First-principles data

* α-cristobalite SiO2(101) surface with 4.9 Si-CH3 groups per nm², N atom (in C4H12N2Sn, which has no bond to the surface; bonded to 2 C and Sn; one of 2 alike) of reacted Sn(NMe2)4 (split into C7H21N3Sn (with CH3 from the slab, with no bond to the surface) and C2H6N (on Si)), coverage 0.61 per nm²: r²SCAN+rVV10 (remark: other products may be lower) shortest N–C bond length 1.44 Å, longest N–C bond length 1.45 Å, bonded N–Sn distance 2.09 Å, height relative to the topmost heavy atom of the surface before adsorption 3.3 Å